{"compound": "HfGa2-type TiAl₂", "method": "r2SCAN meta-GGA", "calculated bandgap [eV]": 0.0}
{"compound": "calcium nickel germanide (Ca₂NiGe₂)", "space_group": "#12", "method": "DFT (PBEsol)", "shear modulus [GPa]": 38, "tensile modulus [GPa]": 96}
{"compound": "lead magnesium cadmium oxide (PbMgCdO₄)", "space_group": "#91", "method": "r2SCAN meta-GGA", "bulk modulus B_0 [GPa]": 127}
{"compound": "lanthanum scandium gallium oxide (La₁₁ScGa₂₀O₄₈)", "space_group": "#22", "system": "(011) facet", "method": "r2SCAN meta-GGA", "remark": "may be polar", "surface formation energy [J/m²]": 1.5}
{"compound": "magnesium cadmium telluride (Mg₂CdTe₃)", "space_group": "#9", "method": "DD-r²SCANH with spin-orbit coupling", "calculated bandgap [eV]": 3.0}
{"compound": "CdC₆H₆O₆N₂·5H₂O", "space_group": "#15", "method": "r²SCAN+rVV10", "bulk modulus B_0 [GPa]": 21}
{"compound": "Fe₃CoGa intermetallic", "space_group": "#8", "method": "r2SCAN meta-GGA", "average volume per atom [A^3/atom]": 12}
{"compound": "Ag2HgSnTeSe3", "space_group": "P1", "system": "(011) surface", "method": "r2SCAN meta-GGA", "remark": "perhaps lowered by a distortion", "surface formation energy [J/m²]": 0.2}
{"compound": "CoMnSb₂O₆", "space_group": "#15", "method": "r²SCAN+U", "ΔE_f [eV per atom]": -1.5}
{"compound": "indium niobium selenide (In₁₇NbSe₂₇)", "space_group": "#1", "method": "r2SCAN meta-GGA", "volumetric mass density [g/cm3]": 5.67, "energy relative to competing phases [meV/atom]": 44, "cohesive energy (E_coh) [eV per atom]": 3.23, "electronic density of states at the Fermi level N(E_F) [per eV per atom]": 0.08}
{"compound": "Mg₂Ge₃O₈", "space_group": "#212", "method": "HSEsol", "calculated direct band gap [eV]": 5.55, "volumetric mass density [g/cm3]": 4.77, "energy relative to competing phases [meV/atom]": 42}
{"compound": "Ba3InN", "space_group": "C2/m", "method": "r²SCAN+rVV10", "highest magnetic moment on any atom [μ_B]": 0.54, "μ_0M [T]": 0.00, "abs(P(E_F)) [%]": 0.00, "energy gain of the FM state over the most stable alternative spin configuration [meV per magnetic atom]": -55}